Calculated properties

(30-34) TB in WC-type TaN by DFT-r2SCAN (remark: not checked against measurements; a lower structure may exist) → separation work with plain, relaxed crystal surfaces as the final state 4.26 J/m²